Simulation summary

LAK on r²SCAN+rVV10 geometries gives Cl-doped 2H-MoSe2 (P63/mmc) with 2.08% of Se sites substituted (6.7×10²⁰ cm⁻³) (layered bulk, q = 0 dopants in a periodic supercell, cell fixed at the host r2SCAN+rVV10 lattice, dopant site 3m, spin-orbit coupling not included) (remark: not checked against measurements; another form is close in energy, and other methods may prefer it; its carriers are neither clearly free nor bound) an energy of the conduction-band valley at fractional position 0.25 along the K→H line relative to the conduction-band minimum, undoped host of 0.172 eV, a K valley depth below the valence band maximum (undoped host) of 0.315 eV and a doping-induced change in the energy separation between the valence band maximum and the valence valley at K of -0.006 eV.